{"formula": "hexagonal YSc2Ti3B12", "sg": "P6mm, No. 183", "xc": "r2SCAN meta-GGA", "calculated density [g/cm3]": 4.37, "formation energy with respect to competing phases [meV atom⁻¹]": 15, "cohesive energy [eV per atom]": 6.52, "DOS at the Fermi level [per eV per atom]": 0.24}
{"formula": "Ba3SrSi8", "sg": "P-3m1", "xc": "r2SCAN meta-GGA", "calculated density [g/cm3]": 3.99, "formation energy with respect to competing phases [meV atom⁻¹]": 30, "cohesive energy [eV per atom]": 4.19, "DOS at the Fermi level [per eV per atom]": 0.22}
{"formula": "cubic LiNbIr6", "sg": "Fm-3m, No. 225", "xc": "r2SCAN meta-GGA", "calculated density [g/cm3]": 18.20, "formation energy with respect to competing phases [meV atom⁻¹]": 158, "cohesive energy [eV per atom]": 6.63, "DOS at the Fermi level [per eV per atom]": 0.99}
{"formula": "monoclinic Ni7O8", "sg": "C2/m, No. 12", "xc": "r2SCAN+U", "calculated density [g/cm3]": 6.27, "formation energy with respect to competing phases [meV atom⁻¹]": 33}
{"formula": "Y3C4I2", "sg": "C2/m", "xc": "r2SCAN+D4", "calculated density [g/cm3]": 4.97, "formation energy with respect to competing phases [meV atom⁻¹]": 45, "DOS at the Fermi level [per eV per atom]": 0.20}
{"formula": "SiP4Se2", "sg": "P-1", "xc": "r2SCAN+rVV10", "calculated density [g/cm3]": 2.99, "formation energy with respect to competing phases [meV atom⁻¹]": 33, "cohesive energy [eV per atom]": 3.68}
{"formula": "tetragonal CuBe2AlSe4", "sg": "I-4, No. 82", "xc": "r2SCAN meta-GGA", "calculated density [g/cm3]": 4.57, "formation energy with respect to competing phases [meV atom⁻¹]": 16, "cohesive energy [eV per atom]": 3.98}
{"formula": "rhombohedral Ni4MnO5", "sg": "R-3m, No. 166", "xc": "r2SCAN+U", "calculated density [g/cm3]": 6.48, "formation energy with respect to competing phases [meV atom⁻¹]": 9}